orthorhombic Sb2Se3 (#62), K_Sb, 4c site, 6-fold coordinated by selenium, average site–Se distance 2.95 Å / HSE06 / nearest-neighbor K-Se distance (charge state 0): 3.08 angstrom / displacement of K from the lattice site in charge state 0: 0.70 angstrom / nearest-neighbor K-Se distance (charge state -2): 3.12 angstrom / displacement of K from the lattice site in charge state -2: 0.49 angstrom